{"formula": "BaBi3", "sg": "Pm-3m", "case": "(111) surface, 8.8 Å film", "xc": "HISS", "calculated band gap [eV]": 0.00}